Crystal  System  Theory  Remark  Result
dissociation of gaseous ReO3(OH)⁺ into ReO2(OH) and O⁺  -  ωB97M-V//ωB97X-D3(BJ)  not checked against measurements  dissociation energy D_0 7.81 eV
the reaction Al(C2H5)3* + RuCl4* → Al(C2H5)3Cl* + RuCl3* on Al-terminated RuAl(100)  -  harmonic transition-state theory on r2SCAN+rVV10//rev-vdW-DF2  the same calculation in rev-vdW-DF2 missed its lab check on barriers; a pose with a barely broken bond is lower; a bond is so stretched that an adsorbate may be little more than its pieces; close to its periodic image, so may depend on the cell's size; only an estimate, as no saddle converged  lg(k_rev/s⁻¹) at 300 °C, site-normalised, unit coverages 9.3
ZB Al0.75Sc0.25N:Be (Be on 12.5% of cation sites, compensating V_N on 4.17% of N sites)  zero external stress, random alloy modelled by one Al30Sc12Be6N46 SQS  r2SCAN+rVV10  -  effective coordination number of nitrogen 3.6; average bond length of N 1.891 Å
W-doped t-Hf0.5Zr0.5O2 (P42/nmc) with 6.25% of cation sites substituted and 3.12% of cation sites vacant for charge compensation  zero external stress, random alloy modelled by one Zr15Hf14W2O64 SQS  HSE  not checked against measurements; the tetragonal cell is distorted, and is tetragonal only on average  shortest pseudocubic lattice parameter 5.077 Å; intermediate pseudocubic lattice parameter 5.084 Å; largest pseudocubic lattice parameter 5.228 Å
low-density a-InGaZnO4 (ρ = 5.53 g/cm³)  Zn atom (bonded to 3 O; 3.27 Å from the defect) at an O vacancy (charge 0; the missing O was bonded to 1 Ga and 3 Zn; nearest metals Zn at 1.7 Å, Ga at 1.8 Å, Zn at 2.2 Å, Zn at 3.3 Å and Zn at 3.5 Å)  LAK on r2SCAN geometries  such values missed their lab check; a learned potential made the glass  ⁶⁷Zn quadrupole coupling C_Q (eQV_zz/h) 50.4 MHz
clean Ge(001)-(2×1) under −1.5% biaxial strain  reaction Ge2H6(g) → GeH3* + GeH3* (dissociative adsorption; the two halves go to facing atoms of two dimer rows) at whichever two nearby dimer atoms give the lowest path (bare Ge and bare Ge), lateral cell area of 2.48 nm²  r2SCAN+rVV10  -  length after reaction of the shorter of the two Ge-Ge bonds formed 2.42 Å; product r(Ge–Ge), max of 2 new bonds 2.43 Å
a-SiO2 with an OH site density of 4.1 sites/nm²  reaction O-H* + Ta(NMe2)5 → O-Ta(NMe2)4* + HNMe2 (Ta(NMe2)5 = pentakis(dimethylamido)tantalum) at a full inhibitor layer of bis(dimethylamino)dimethylsilane (bound by SiMe2(NMe2)2 + H* → SiC4H12N* + C2H7N; 2.1 per nm²), 1.45 nm² periodic slab, gas held at 10 Pa  transition-state theory on optB88-vdW//r2SCAN+rVV10  not checked against measurements; an unconfirmed saddle; one patch of a glass that a learned potential made; the slab has a lower form; with estimated vibrations  log10(net TOF / s⁻¹) at 150 °C, without competing reactions -9.5; log10(net TOF / s⁻¹) at 250 °C, without competing reactions -8.8; log10(net TOF / s⁻¹) at 350 °C, without competing reactions -8.3
the gas-phase dissociative electron attachment e⁻ + AlMeCl2 → AlMeCl⁻ + Cl  -  PBE0-D3(BJ)//ωB97X-D3(BJ)  not checked against measurements  thermodynamic threshold (T = 0 K) 3.56 eV
the reaction acac* → CH3C(O)CHC(CH2)O* + H* on Ni/Si-terminated NiSi(010) (axes b < a < c)  acac: acetylacetonate  r2SCAN+rVV10//rev-vdW-DF2  the same calculation in rev-vdW-DF2 missed its lab check  ETS − EIS, with the adsorbed reactant as initial state 1.16 eV
an extra Ta atom in amorphous Ti37Al27C36  relaxed from the largest voids, mean over sites  RPBE on r2SCAN geometries  not checked against measurements; a learned potential made the glass  dissolution energy relative to bulk Ta 0.06 eV
[Ga(C3H6NO2)(H2O)4]²⁺ dissolved in water  octahedral, singlet, ligand bound by 1 amine N and 1 carboxyl O; ligand, in any protonation state: L-alaninate  ωB97M-V/SMD//B3LYP-D4 with no outer waters  -  Ga–O(carboxyl) Wiberg bond index 0.48; Ga–N(amino) WBI 0.45; minimum gallium–water Wiberg bond index 0.37; maximum gallium–water bond order (Wiberg) 0.40
initially unpassivated, dimerized silicon (100) in the buckled p(2×2) structure, after adsorbing 1.7 bromine atoms per nm²  reaction Br(g) → Br(surface), A = 1.18 nm² per surface cell  rev-vdW-DF2//r2SCAN+rVV10  r2SCAN+rVV10 missed its lab check on metals  ΔEr averaged over coverage from 0 to this value -3.49 eV